First-principles data

bare Cu(111), surface Cu atom (bonded to 9 Cu, and to C of the adsorbate; 0.1 Å above the adsorbate-free surface's top heavy atom; one of 3 alike) beside intact adsorbed ScCp3, coverage 1.14 per nm²; r2SCAN ΔSCF on r2SCAN+rVV10 geometries (remark: its lab check passed, but had no case like this; partly dissociated, with a bond stretched by over 18%); Cu 2p3/2 BE (vs. EF, one-point calibration to experiment) 932.71 eV; Cu 2p3/2 BE shift from the substrate signal -0.10 eV; Cu 2p3/2 BE shift from the substrate line (initial-state part only) -0.16 eV; core-hole screening contribution to the Cu 2p3/2 BE shift relative to the substrate signal 0.06 eV